CaMgF$_4$ (space group P4/mmm)
functional: RPA@r2SCAN
mixing energy relative to CaF$_2$ and MgF$_2$ in the Fm$\bar{3}$m structure: 48.61 meV per atom

CaMg$_3$F$_8$ (space group Pm$\bar{3}$m)
functional: r2SCAN
remark: doubtful: the cell and its end members may not have kept one structure
mixing energy relative to CaF$_2$ and MgF$_2$ in the Fm$\bar{3}$m structure: 46.17 meV per atom